Formula & Symmetry & System & Method & Remark & ε_s & lab value \\
\hline
ordered Cs0.5K0.5NbO3 & R3m, #160 & - & PBEsol & - & 21.4 & - \\
La3YS8 & P1, #1 & - & PBEsol & - & 15.0 & - \\
ordered Cs0.5K0.5Na0.5Li0.5Te & Pmm2, #25 & - & PBEsol & - & 10.5 & - \\
CdZnSnSe4 & I-4, #82 & - & PBEsol & doubtful & 12.1 & - \\
wurtzite-stannite Cu2CdSiS4 & - & under uniaxial strain of -1.5% in the [010] direction & r2SCAN & - & 9.2 & - \\
ordered Sc0.25Ga0.5Al0.25N & I-4, #82 & - & PBEsol & - & 10.9 & - \\
Sr2CaMg6N6 & P-31m & - & PBEsol & - & 19.6 & - \\
aluminium tetraoxycarbide & Cmc2_1, #36 & (001)-plane biaxial strain: -0.5% & r2SCAN & - & 5.9 & - \\
beta-Al2TiO5 & Cmcm & -1% uniaxial strain along [001] & PBEsol & - & 13.6 & - \\
Al5N2As3 & I-4m2, #119 & - & PBEsol & doubtful & 14.0 & - \\
MgTe & Fm-3m & - & r2SCAN & doubtful & 23.2 & MgTe (β, wurtzite, P63mc): static permittivity 6.1 \\
hexagonal InGaO3 & - & +2.25% shear, axes [0001] and [11-20] & r²SCAN+D4 & - & 11.6 & - \\
Ga4P3As & P3m1 & -1% biaxial strain in the (11-20) plane & r2SCAN & doubtful & 11.4 & - \\
lithium tetrathioantimonate & P-43m, #215 & - & r2SCAN & - & 6.6 & - \\
RhAl3S6 & R-3 & - & r2SCAN & - & 15.7 & - \\
AuAlSe2 & R-3m, #166 & with the lattice vectors of AuAlS2 & PBEsol & - & 10.9 & - \\
LuAg2GaS4 & I-4, #82 & - & PBEsol & - & 9.0 & - \\
YScCu2O2Te2 & P4mm, #99 & - & r2SCAN & - & 27.7 & - \\
ordered Cd0.2Mg0.8O & I-4m2, #119 & +6.75% shear, axes [001] and [100] & PBEsol & - & 7.1 & - \\
ordered BeS0.5Se0.5 & I-42d, #122 & - & PBEsol & - & 7.6 & - \\
Ba4PI4Br & C2/m & - & PBEsol & - & 9.4 & - \\
AuBi3O6 & P2/m & - & PBEsol & doubtful & 32.9 & - \\
Zn4InGaO7 & P6_3/mmc, #194 & (0001)-plane biaxial strain: -1.2% & r2SCAN & - & 10.0 & - \\
Ag2HfWO6 & R-3 & on the lattice of Na2HfWO6 & PBEsol & - & 108.2 & - \\